Computed values

Compound, Space group, System, Method, Result
trigonal Te, "P3221, No. 154", "+1.6% (0001) biaxial strain, out-of-plane dimension fixed", rev-vdW-DF2, strain energy 2.710 meV per atom; average in-plane stress (σxx + σyy)/2 (tensile > 0) 0.804 GPa
WTiO4, Pmn21, +2.4% shear strain between [010] and [001], PET-MAD-S 1.6 (machine-learned potential), strain energy 4.879 meV per atom; shear stress σs 6.042 GPa
CuZrWO6, "P42nm, No. 102", +2% equibiaxial strain in (110), PET-OMat-S (machine-learned potential), strain energy 6.143 meV per atom; average in-plane stress (σxx + σyy)/2 (tensile > 0) 4.485 GPa
Cd4Zn2Se3Te3, "Cm, No. 8", "ε_[010] = -2.4%, uniaxial", PET-OMAD-S+D3(BJ) (machine-learned potential), strain energy 2.414 meV per atom; applied uniaxial stress (σ > 0 for tension) -1.129 GPa